| crystal | symmetry | system | method | remark | result |
|---|---|---|---|---|---|
| Ga2 Ni2 Sr1 | P4/nmm, #129 | - | r2SCAN meta-GGA | - | density of states within about 0.2 eV of the Fermi level 0.678 states/eV per atom; energy relative to the I4/mmm structure 13.45 meV/atom |
| Cl4 Ge1 Li2 | I4/mmm, #139 | - | DFT-LDA | - | mean electron mass 0.23 electron masses |
| Be1 P2 | P2$_1$/c, #14 | P = 5 GPa | r2SCAN meta-GGA | - | hole mass (harmonic mean over directions) 0.404 m_e |
| Al1 Co2 Ni1 Pt2 | C2/m, #12 | - | r2SCAN meta-GGA | doubtful: the cells may be in different spin or electronic states, so their differences needn't come from the stated change | net moment 0.73 μB per atom |
| Ca2 Cd1 Co3 | R-3m, #166 | up-up-down spin configuration | r2SCAN meta-GGA | - | net moment 0.10 μB per atom |
| Cs2 Ge2 Se5 | P2$_1$/c, #14 | - | r2SCAN meta-GGA | - | energy of formation -0.85 eV per atom |
| Co2RuNiCu3 | Amm2 | - | r2SCAN meta-GGA | - | theoretical band gap 0.00 eV |
| HfTi5Si4 | P4/m | - | r2SCAN meta-GGA | - | density of states within about 0.2 eV of the Fermi level 0.727 states/eV per atom |